Computed values

| compound | space group | functional | result |
|---|---|---|---|
| cubic Cs₂B₁₂Cl₁₂ | Fm3̄, No. 202 | r²SCAN | bandgap (r2SCAN, SOC not included) 4.02 eV |
| Mn3F10 | P-1 | r²SCAN+U | Mn 3d orbital occupancy per atom 4.7; manganese 3d band centre (filled states only, valence band top at zero) -4.75 eV; F 2p orbital occupancy per atom 5.6; fluorine 2p band centre (filled states only, valence band top at zero) -4.48 eV |
| Sr2CuZnO2Se2 | P3m1 | r²SCAN | average atomic basin volume of strontium from Bader analysis 18.3 Å^3; average atomic basin volume of copper from Bader analysis 14.1 Å^3; average atomic basin volume of zinc from Bader analysis 13.7 Å^3; average atomic basin volume of oxygen from Bader analysis 17.5 Å^3; average atomic basin volume of selenium from Bader analysis 31.3 Å^3 |
| cubic NaSrFeH₆ (sodium strontium iron hydride) | F4̄3m, No. 216 | r²SCAN | cell volume per atom 11 Å³ per atom |
| BaLaCuSi3 | Fmmm | r²SCAN | CIE 1976 lightness 71; CIELAB a* (+ red, − green) 2; CIE b* -1; chroma (C*ab) 3 |
| orthorhombic Ca₂MnSe₃ (calcium manganese selenide) | Pnma, No. 62 | r²SCAN shifted to the HSE06 gap | calculated onset energy in excess of the band gap Eg 0.36 eV; photon energy hν at the 10 per micron onset of direct absorption 3.47 eV; direct contribution to the absorption coefficient at 589 nm 0.00 per μm; limiting efficiency of a 0.5-micrometre-thick solar cell based on the direct absorption spectrum 3.4 % |
| tetragonal SrLa₂GaN (strontium lanthanum gallium nitride) | P4/mmm, No. 123 | r²SCAN+rVV10 | optical reflectivity R at 450 nm 45 %; optical reflectivity R at 550 nm 48 %; optical reflectivity R at 633 nm 51 %; optical reflectivity R at 650 nm 51 % |
| rhombohedral Mo-Ga-Al compound MoGa₁₂Al₆ | R3̄, No. 148 | r²SCAN | DOS at EF 0.35 per eV per atom |